| compound | space group | case | theory | total magnetic moment per atom [μ_B/atom] |
|---|---|---|---|---|
| monoclinic SnReSe4 | P2/m | - | PBE | 0.16 |
| rhombohedral ordered GdGa1.2Al1.8 | R-3m | - | PBE+U | 0.35 |
| rhombohedral BaB2VO6 | R-3 | - | r²SCAN | 0.10 |
| perovskite RbMnF3 | - | (001) in-plane biaxial strain of +0.8% | PBE | 0.00 |